DFT results

| Crystal | Symmetry | Method | Result |
|---|---|---|---|
| HfGe₄O₁₀ | C2/m, No. 12 | r2SCAN | mass per unit volume 6.57 g/cm³; crystal binding energy relative to isolated atoms 5.47 eV per atom |
| Tl₂WO₆ | P321, No. 150 | r2SCAN | mass per unit volume 9.53 g/cm³; formation energy ΔEcp relative to the most competing phases 34 meV/atom; crystal binding energy relative to isolated atoms 4.67 eV per atom |